Calculated properties

rock-salt magnesium sulfide (Fm-3m) (-0.5% axial strain in the [001] direction) was studied in HSEsol, where its calculated bandgap equals 3.75 eV.

Within hybrid DFT (HSE06), B3 In1 N4 (P-6m2) is found to have a calculated bandgap of 0.00 eV.

Within PBE0@PBE, Hf2SnSiO8 (I-4m2) is found to have a calculated bandgap of 6.09 eV.

Cs2Se (P63/mmc) (on the lattice of Cs2S) was studied in HSE06@PBE, where its calculated bandgap equals 2.99 eV.

Within PBE+D3(BJ), cesium tin(IV) iodide (Fm-3m) (+2% axial strain in the [111] direction) is found to have a calculated bandgap of 0.29 eV.

Within DFT (PBEsol), W4AlNi (R-3m) is found to have a calculated bandgap of 0.00 eV.

CdIn (Cmmm) was studied in LAK, where its calculated bandgap equals 0.00 eV.

In4 S3 Se3 (P2/m) was studied in PBE0@PBE (remark: doubtful: the step to a band edge, which was taken from another method's bands, may not hold here), where its calculated bandgap equals 1.35 eV.

Within HSE06@PBE, Na3AlCSe (Ima2) (+1% biaxial strain in the (001) plane) is found to have a calculated bandgap of 1.19 eV.

Within rev-vdW-DF2, Sn2Ge2SSe3 (Pm) (-2.4% uniaxial strain along [100]) is found to have a calculated bandgap of 0.50 eV.

Within DFT (r2SCAN), RuNiSi2 (P21) (-1% uniaxial strain along [001]) is found to have a calculated bandgap of 0.00 eV.

Within DFT (r2SCAN), In1 O3 Sc1 (R3c) (-4.5% equibiaxial strain in (0001)) is found to have a calculated bandgap of 3.72 eV.

Within HSE06@PBE, Hf3 Se10 Zr2 (P-3m1) (+0.5% equibiaxial strain in (0001)) is found to have a calculated bandgap of 0.99 eV.

wurtzite boron nitride was studied in PBE0, where its calculated bandgap equals 7.26 eV. Experimentally, BN (hexagonal, P63/mmc) has a band gap of 5.8 eV (298 K).

Within DFT (PBE), PbSi9 (I-4) (+5.4% shear strain between [110] and [001]) (remark: doubtful: the gap is so narrow that the bands may be crossed or inverted) is found to have a calculated bandgap of 0.12 eV.

Within GFN1-xTB (tight binding), Hf1 N4 Si2 (Pm) is found to have a calculated bandgap of 1.64 eV.